Computed values

Compound	Case	Method	Remark	Binding energy (positive if bound) relative to interstitial H 4.7 Å into the amorphous HfO<sub>2</sub>, Fermi level at the VBM of amorphous InGaZn<sub>4</sub>O<sub>7</sub> [eV]	Binding energy relative to interstitial H 4.7 Å into amorphous HfO<sub>2</sub>, bound positive, midgap Fermi level of amorphous InGaZn<sub>4</sub>O<sub>7</sub> [eV]	Binding energy versus interstitial H 4.7 Å into amorphous HfO<sub>2</sub>, positive if bound, n-type limit with E<sub>F</sub> at the a-InGaZn<sub>4</sub>O<sub>7</sub> CBM [eV]
O vacancy with added H near the amorphous HfO<sub>2</sub>/amorphous InGaZn<sub>4</sub>O<sub>7</sub> interface	0.2 Å into the a-HfO<sub>2</sub> from interface 1	r2SCAN	one site in one model; the defect moves or rebonds away from this site; a lower structure may be missing; the passivant doesn't stay bonded at the defect; includes a wider rearrangement of the stack; not checked against measurements	-1.13	-1.13	-1.13